Calculated properties

Formula; Space group; Functional; Energy of formation [eV per atom]
ScMn3Pt12; P4/mmm; r2SCAN; -0.66